Simulation summary

Formula	Space group	Functional	Volume [Å³ per atom]
MgFeAl₅	P4/mmm, No. 123	r2SCAN	16.2